Simulation summary

## InGaZnO4 quenched into the amorphous state at 3 K ps⁻¹, Zn atom (bonded to 4 O; 3.47 Å from the defect) at interstitial H (charge +1; as a hydroxyl; nearest metals Zn at 2.4 Å, Zn at 2.4 Å, In at 2.6 Å, Zn at 2.7 Å and In at 2.9 Å)
LAK on r2SCAN geometries results
remark: such values missed their lab check; a learned potential made the glass
quadrupole coupling C_Q of ⁶⁷Zn: -17.1 MHz

## a-In–Ga–Zn–O with cation ratio In:Ga:Zn = 1:1:4, Zn atom (bonded to 4 O; 3.73 Å from the defect) (the lower in coupling of 2 such) at an O vacancy holding one H (charge +1; as H on metal; the missing O was bonded to 4 Zn; nearest metals Zn at 2.0 Å, Zn at 2.0 Å, Zn at 2.0 Å, Zn at 3.0 Å and Zn at 3.4 Å)
LAK on r2SCAN geometries results
remark: such values missed their lab check; a learned potential made the glass
quadrupole coupling C_Q of ⁶⁷Zn: -32.1 MHz